PBEsol run on NbVO4(001) (C2/m, monoclinic), 12.5 Å thin film finished: mean density of states in a window of roughly ±0.2 eV centred on EF = 0.573 states/eV per atom, spin polarisation of the electronic states near the Fermi level = 94.35 %, maximum local spin moment = 1.450 Bohr magnetons